First-principles data

formula & symmetry & case & functional & remark & result & observed \\
\hline
sulfur trioxide & R$\bar{3}$c & - & PBE & - & density 4.104 g/cm³; mean distance to the nearest neighbour 1.700 Å; lattice constant a 4.421 Å; lattice constant c 11.48 Å; mean distance from the S site to its 6 nearest neighbours 1.700 Å & SO3 (γ, Pna21): density 2.29 g/cm³ \\
ordered CdSe$_{0.5}$Te$_{0.5}$ & R3m & - & r²SCAN & - & density 5.595 g/cm³; mean distance to the nearest neighbour 2.705 Å; lattice constant a 4.490 Å; lattice constant c 22.00 Å; shortest distance from Cd to another atom 2.655 Å & - \\
ordered Al$_{0.5}$Ga$_{1.5}$O$_3$ & Cm & - & PBEsol & doubtful & density 5.333 g/cm³; β of the conventional cell 103.6 ° & - \\
ordered Sn$_{0.5}$Si$_{0.5}$O$_2$ & F$\bar{4}$3m & - & PBE & - & density 2.550 g/cm³; mean distance to the nearest neighbour 1.678 Å; lattice constant a 8.188 Å; mean distance from the Sn site to its 4 nearest neighbours 1.915 Å & - \\
rock-salt BaS & Fm-3m & - & PBEsol & - & density 4.369 g/cm³; mean distance to the nearest neighbour 3.181 Å; lattice constant a 6.362 Å; mean distance from the S site to its 6 nearest neighbours 3.181 Å & density 4.25 g/cm³, a = 6.38 Å (cF8) \\
CsH$_2$PO$_3$Te & Cm & - & PBEsol & - & density 3.748 g/cm³; mean distance to the nearest neighbour 1.599 Å; lattice constant a 6.779 Å; lattice constant b 6.526 Å; lattice constant c 7.042 Å; β of the conventional cell 103.8 ° & - \\
cubic Mo$_4$GaSe$_8$ & - & -2.4% biaxial strain in the (110) plane & PBEsol & - & density 7.137 g/cm³; mean distance to the nearest neighbour 2.425 Å; shortest distance from Mo to its first shell of neighbours 2.444 Å; longest distance from Mo to its first shell of neighbours 2.962 Å; strain normal to the (110) plane 2.335 % & - \\
GaB$_4$As$_5$ & R3m & - & rev-vdW-DF2 & - & density 5.213 g/cm³; mean distance to the nearest neighbour 2.111 Å; lattice constant a 3.508 Å; lattice constant c 43.73 Å; mean distance from the Ga site to its first shell of neighbours 2.315 Å & - \\
CoCuCr4O8 & F-43m & - & PBEsol & not the ground state; doubtful & density 5.494 g/cm³; mean distance to the nearest neighbour 1.939 Å; lattice constant a 8.214 Å; mean distance from the Cr site to its 6 nearest neighbours 1.964 Å & - \\
PbHf$_2$W$_2$S$_6$ & P4/mmm & - & PBEsol & - & density 8.845 g/cm³; mean distance to the nearest neighbour 2.509 Å; lattice constant a 4.786 Å; lattice constant c 9.215 Å; mean distance from the Pb site to its 12 nearest neighbours 3.294 Å & - \\
CoNiSi & Amm2 & - & PBEsol & - & density 7.404 g/cm³; mean distance to the nearest neighbour 2.261 Å; lattice constant a 3.267 Å; lattice constant b 10.13 Å; lattice constant c 5.926 Å; mean distance from the Co site to its first shell of neighbours 2.460 Å & - \\
ordered Al$_{0.5}$Ga$_{0.5}$As & F$\bar{4}$3m & - & PBE & - & density 4.328 g/cm³; mean distance to the nearest neighbour 2.484 Å; lattice constant a 11.48 Å & - \\
AlN & P63/mmc & started as NiAs type & PBEsol & - & density 4.026 g/cm³; mean distance to the nearest neighbour 2.038 Å; lattice constant a 2.836 Å; lattice constant c 4.856 Å; shortest distance from Al to another atom 2.038 Å & AlN (wurtzite, P63mc): density 3.26 g/cm³ (300 K) \\
BiGaSe2Te & R3m & - & PBE+D3(BJ) & - & density 7.056 g/cm³; mean distance to the nearest neighbour 2.797 Å; lattice constant a 4.044 Å; lattice constant c 28.14 Å; mean distance from the Bi site to its 6 nearest neighbours 2.947 Å & - \\
Co$_3$NiCu$_3$Ag & P$\bar{6}$m2 & - & PBEsol & - & density 9.518 g/cm³; mean distance to the nearest neighbour 2.485 Å; lattice constant a 5.079 Å; lattice constant c 4.170 Å; mean distance from the Ag site to its 12 nearest neighbours 2.559 Å & - \\
Mg$_4$ZrSnO$_8$ & P2/m & - & PBEsol & - & density 4.577 g/cm³; mean distance to the nearest neighbour 2.036 Å; lattice constant a 5.161 Å; lattice constant b 3.092 Å; lattice constant c 9.893 Å; β of the conventional cell 90.50 ° & - \\
ordered Hf$_{0.5}$Zr$_{0.5}$C & R$\bar{3}$m & - & PBEsol & - & density 9.761 g/cm³; mean distance to the nearest neighbour 2.317 Å; lattice constant a 3.282 Å; lattice constant c 16.07 Å; mean distance from the Zr site to its 6 nearest neighbours 2.328 Å & - \\
AuBiCl4 & C2/m & - & PBE+D3(BJ) & - & density 5.274 g/cm³; mean distance to the nearest neighbour 2.695 Å; lattice constant a 11.90 Å; lattice constant b 3.998 Å; lattice constant c 7.270 Å; β of the conventional cell 94.22 ° & - \\
LaAsO4 & Cmc21 & - & PBE & - & density 5.950 g/cm³; mean distance to the nearest neighbour 1.910 Å; lattice constant a 3.815 Å; lattice constant b 13.64 Å; lattice constant c 5.962 Å; mean distance from the As site to its 6 nearest neighbours 1.964 Å & - \\
Cu3Au-type AuAg$_3$ & - & - & PBE & - & density 12.14 g/cm³; mean distance to the nearest neighbour 2.930 Å; lattice constant a 4.144 Å; mean distance from the Au site to its 12 nearest neighbours 2.930 Å & - \\
tungsten diselenide & Pa$\bar{3}$ & - & rev-vdW-DF2 & - & density 9.473 g/cm³; mean distance to the nearest neighbour 2.552 Å; lattice constant a 6.211 Å; shortest distance from W to another atom 2.552 Å & WSe2 (P63/mmc): density 9.2 g/cm³ \\
cubic perovskite lanthanum aluminate & - & +1.5% uniaxial strain along [110] & PBE & - & density 6.320 g/cm³; mean distance to the nearest neighbour 2.069 Å; shortest distance from Al to its first shell of neighbours 1.900 Å; longest distance from Al to its first shell of neighbours 1.923 Å; mean transverse strain -0.315 % & unstrained LaAlO3 (rhombohedral perovskite, R-3c): density 6.51 g/cm³ \\
FePCl & Pmn2$_1$ & - & PBEsol & - & density 4.711 g/cm³; mean distance to the nearest neighbour 2.181 Å; lattice constant a 3.253 Å; lattice constant b 5.623 Å; lattice constant c 4.713 Å; mean distance from the P site to its 3 nearest neighbours 2.140 Å & - \\
hcp manganese & - & - & PBEsol & - & density 8.845 g/cm³; mean distance to the nearest neighbour 2.435 Å; lattice constant a 2.452 Å; lattice constant c 3.963 Å; shortest distance from Mn to another atom 2.435 Å & Mn (cubic): density 7.42 g/cm³ (298 K) \\